According to r²SCAN+rVV10//rev-vdW-DF2, CCHC(CHC)CHC* on Co(0001) (remark: the same calculation in rev-vdW-DF2 missed its lab check; its magnetic state may differ from rev-vdW-DF2's) has a ΔE_form (ref. CH4(g) and H2(g)) of 10.12 eV.
According to B2GP-PLYP-D3(BJ)//ωB97X-D3(BJ), gaseous FeCl2(CO)2⁺ (sextet, cation of: dicarbonyldichloroiron) (remark: a ground state's spin is unsure) has an electronic spin-state splitting E_quartet − E_sextet of 0.30 eV.